Crystal	Space group	Functional	Largest linear electro-optic coefficient [pm/V]	Maximum electro-optic figure of merit n³r [pm/V]	Maximum electro-optic figure of merit n³r/ε (ε along the field) [pm/V]
HoAl₃(BO₃)₄ (holmium aluminum borate)	R32, No. 155	DFT (r2SCAN)	1.38	7.76	0.80
Mg₂SSe₂Zn	Cmc2₁, No. 36	DFT (r2SCAN)	0.32	3.15	0.43